PET-OMAD-S (machine-learned potential) predicts that Ga3Al2P4Sb (#160) (remark: without LO-TO splitting) has a maximum zone-center phonon frequency (no LO-TO splitting) of 442 1/cm. DFT-PBEsol predicts that Mg2Hg2ZnS5 (R3m) (-2.25% biaxial strain in the (11-20) plane) (remark: without LO-TO splitting) has a maximum zone-center phonon frequency (no LO-TO splitting) of 393 1/cm. PET-OMAD-S (machine-learned potential) gives MgGaAl (Imma) (remark: without LO-TO splitting) a maximum zone-center phonon frequency (no LO-TO splitting) of 384 1/cm. DFT-PBEsol gives KLa2NbO6 (#12) (remark: without LO-TO splitting) a maximum zone-center phonon frequency (no LO-TO splitting) of 784 1/cm.